First-principles data

We ran HSE06@PBE on a (110) slab of CdO (about 9 Å thick) and found that its electron affinity is 5.4 eV.
We ran r2SCAN+D3(BJ) on a sheet of HfZrS3Te in Cm (1 layer) and found that its electron affinity is 5.1 eV.
We ran HSE06 on Pb4SSe3(110) surface in P4/mmm (6.0 Å film) and found that its electron affinity is 2.8 eV.
When HgZnS2(11-20) surface in R3m (4.0 Å film) is calculated with GGA-PBE, the electron affinity is 4.1 eV.
We ran r²SCAN on GaNbO4(110) surface in C2/m (10.8 Å film) and found that its electron affinity is 3.6 eV.
When 2H-AlP(10-10) surface (6.7 Å film) is calculated with GGA-PBE, the electron affinity is 3.9 eV.
We ran optB88-vdW on beta-SiC(110) surface (6.2 Å film, hydrogen-capped) and found that its electron affinity is 2.7 eV.
When NaBiS2(11-20) surface in R-3m (4.1 Å film) is calculated with HSE06@PBE, the electron affinity is 2.4 eV.
We ran PBE+D3 on a (10-10) slab of GaN (about 14 Å thick, with In for the outermost Ga) and found that its electron affinity is 3.9 eV.
When GaAlS3(010) surface in Cc (9.6 Å film) is calculated with GGA-PBEsol, the electron affinity is 4.3 eV.
We ran HSE06@PBE on a sheet of CdCl2 in R-3m (2 layers) and found that its electron affinity is 3.9 eV.
When the (0001) surface of sapphire (Al2O3) (4.3 Å film) is calculated with LDA, the electron affinity is 2.5 eV. In the lab, Al2O3 (phase not stated) shows an electron affinity of 1.92 eV.
We ran PBE0@PBE on GeSiN2O(100) surface in P21 (19.2 Å film) and found that its electron affinity is 2.9 eV.
When InGa2P3(110) surface in Cmc21 (3.9 Å film) is calculated with LDA, the electron affinity is 3.8 eV.
When an atomically thin sheet of PbI2 in P63mc (2 layers) is calculated with PBEsol+D3(BJ), the electron affinity is 3.9 eV.
When MgZn2S3(010) surface in Cm (11.5 Å film) is calculated with SCAN, the electron affinity is 3.0 eV.